According to r2SCAN + harmonic transition-state theory, trivalent Si center back-bonded to two Si atoms and one O atom near the Si(001)/HfSiO4 interface (0.7 Å into the Si from interface 1, the upper (001) face of Si against HfSiO4, total charge 0, reaction: Si-H + HCl → Si-Cl + H2) (remark: one path at one site in one model; the products have a lower arrangement; only H's modes are counted; no tunnelling; not checked against measurements) has a hydrogen-to-deuterium isotope effect on the backward reaction rate at 125 °C of 2.0 and a hydrogen-to-deuterium isotope effect on the backward reaction rate at 400 °C of 1.9.
At the G0W0@ωB97X-D3(BJ)//ωB97X-D3(BJ) level, gaseous GeF4(NMe3) (name: tetrafluoro(trimethylamine)germanium) shows an IE of occupied level 13, numbered from the top with degenerate levels merged of 19.6 eV.